According to DFT-HSE06, Cl3 Er5 O10 Se2 in C2/m (remark: 4f levels left out) has a calculated Eg^dir of 5.69 eV.

According to r²SCAN+rVV10, C₂₄H₂₄MnN₆O₁₀ in P1̄ has a per-atom electron population of the occupied C(2p) states of 2.6, a DOS-weighted average of E − E_VBM over occupied C 2p states of -5.93 eV, a per-atom electron population of the occupied O(2p) states of 4.6 and a DOS-weighted average of E − E_VBM over occupied O 2p states of -5.02 eV.

According to DFT-HSE06, LiNbO2F2 in P21/c has a calculated E_gap of 5.09 eV.

According to r²SCAN+rVV10, As1 Te2 Y3 in P3̄m1 has a shear modulus of 40.1 GPa, an elastic modulus of 101 GPa, a Poisson's ratio σ of 0.26, a ρ of 6.03 g/cm3, a bulk modulus (K) of 71.5 GPa and a universal elastic anisotropy index of 1.7.

At the DFT-r2SCAN level, Cu2 In1 Ru1 Y4 in R3̄m shows a distance between the nearest yttrium and ruthenium atoms of 2.82 Å, a distance between the nearest yttrium and copper atoms of 2.95 Å and a distance between the nearest yttrium and indium atoms of 3.14 Å.

According to DFT-r2SCAN, Au1 Mg1 Sr1 in P4/nmm has a density of states at the Fermi energy including spin-orbit interaction of 0.65 per eV per atom.

According to DFT-r2SCAN, SrRhNpO6 in P-31c has a per-atom electron population of the occupied O(2p) states of 4.6 and a DOS-weighted average of E − E_VBM over occupied O 2p states of -3.47 eV.

According to DFT-r2SCAN, Au1 Co1 Ta1 in I4mm has an enthalpy of formation of -0.10 eV atom⁻¹.

According to DFT-r2SCAN, Ba2 Cu3 Lu1 O7 in Pmmm has a bulk modulus of 127 GPa.

According to DFT-r2SCAN, Mg2Pt3Ge in P63/mmc has a reflectance at 450 nm of 44 %, a reflectance at 550 nm of 60 %, a reflectance at 633 nm of 58 % and a reflectance at 650 nm of 58 %.

According to DFT-r2SCAN, Ga2 Ni2 Zr1 in P4/nmm has a magnetic moment of 0.03 μ_B/atom.

According to r²SCAN+rVV10, PtBr in R-3m has an electron effective mass of 0.65 m_e.

At the r²SCAN+rVV10 level, Ag1 K2 Pa2 Se6 in C2/c shows a magnetic polarization J of 0.033 T and a spin polarization at the Fermi level of 100 %.

According to DFT-r2SCAN, Co4 Mn1 Ni8 in C2/m has an enthalpy of formation of -0.02 eV atom⁻¹.

At the DFT-r2SCAN level, As1 Co1 Ta1 in P6̄2m shows a per-atom electron population of the occupied Ta(5d) states of 4.3, an EF-referenced center of mass of the occupied Ta 5d partial DOS of -3.35 eV, a per-atom electron population of the occupied Co(3d) states of 8.0, an EF-referenced center of mass of the occupied Co 3d partial DOS of -1.95 eV, a per-atom electron population of the occupied As(4s) states of 1.4 and an EF-referenced center of mass of the occupied As 4s partial DOS of -13.29 eV.

At the DFT-r2SCAN level, Fe7 La2 in R3̄m shows a shortest Fe–Fe distance of 2.49 Å and a distance between the nearest lanthanum and iron atoms of 3.03 Å.

According to DFT-r2SCAN, Co1 Sn1 Th1 in P6̄2m has a ρ × λ (worst axis) of 79.6 ×10⁻¹⁶ Ω m².

According to DFT-r2SCAN, Y2PtSe in Cmcm has a ρ × λ (worst axis) of 48.4 ×10⁻¹⁶ Ω m².

At the DFT-r2SCAN level, Ga5 Sc4 Zn2 in P2/m shows a reflectance at 450 nm of 49 %, a reflectance at 550 nm of 48 %, a reflectance at 633 nm of 49 % and a reflectance at 650 nm of 50 %.

At the r²SCAN+rVV10 level, Nb2 S4 Se2 Ti1 in R3m shows a magnetic moment of 0.17 μ_B/atom.

At the DFT-r2SCAN level, Ga4 O7 Sr1 in C2/c shows an avg. Bader charge (Sr) of 1.67 e, an avg. Bader charge (Ga) of 1.94 e and an avg. Bader charge (O) of -1.35 e.

According to DFT-HSE06, Br2 F10 Ge1 in P2₁/c has a calculated Eg^dir of 5.03 eV and a calculated band gap including spin-orbit coupling of 4.92 eV.

At the DFT-r2SCAN level, Zr6AgZn5 in Immm shows a Drude plasma frequency of 2.62 eV, an rms Fermi velocity ⟨v_F²⟩^(1/2) of 2.95 ×10⁵ m/s, a figure of merit ρ0λ of 22.3 ×10⁻¹⁶ Ω m², a minimum unscreened plasma frequency of 2.32 eV, a highest plasma frequency ωp in any direction of 2.78 eV and a ρλ product along the best axis of 19.9 ×10⁻¹⁶ Ω m².

At the DFT-r2SCAN level, Ca2Pt3CuGa4 in P-4m2 shows a mean atoms-in-molecules (AIM) basin volume for Ca of 13.7 Å^3, a mean atoms-in-molecules (AIM) basin volume for Pt of 26.8 Å^3, a mean atoms-in-molecules (AIM) basin volume for Cu of 16.1 Å^3 and a mean atoms-in-molecules (AIM) basin volume for Ga of 15.4 Å^3.

According to DFT-r2SCAN, CuAuTeSe3 in P21/m has a reflectance at 450 nm of 44 %, a reflectance at 550 nm of 47 %, a reflectance at 633 nm of 46 % and a reflectance at 650 nm of 46 %.

According to DFT-r2SCAN, Ge2 Hf1 Zn1 in P4/nmm has a mean atoms-in-molecules (AIM) basin volume for Hf of 14.3 Å^3, a mean atoms-in-molecules (AIM) basin volume for Zn of 13.9 Å^3 and a mean atoms-in-molecules (AIM) basin volume for Ge of 19.7 Å^3.

At the r²SCAN+rVV10 level, Br4 O3 Pa2 in C2/m shows a calculated Eg^dir (with SOC) of 1.86 eV.

At the DFT-r2SCAN level, Au6 Ca1 Y2 in P6/mmm shows a shortest Au–Au distance of 2.70 Å, a distance between the nearest calcium and gold atoms of 3.21 Å and a distance between the nearest yttrium and gold atoms of 3.21 Å.

According to DFT-r2SCAN, Al1 Li2 Pt1 in F4̄3m has a real part ε1 of the complex permittivity for 633 nm light of -15 and a dielectric loss factor ε″ at 633 nm wavelength of 6.2.

According to r²SCAN+rVV10, Cs2ReBr5F in I4mm has a mean atomic spin moment of rhenium including its induced spin density of 3 μ_B.

At the r²SCAN+rVV10 shifted to the HSE06 gap level, Ba4SrCl10 in I4/m shows a long-wavelength refractive index of 1.70, a clamped-ion dielectric permittivity ε(∞) of 2.88, an index of refraction n for 589 nm light of 1.72, a Δn (long-wavelength limit) of 0.000, a Δn at 589 nm of 0.000 and an Abbe number of 48.

According to DFT-r2SCAN, Ge3 Sn1 V12 in Pmmm has a magnetic moment of 0.12 μ_B/atom.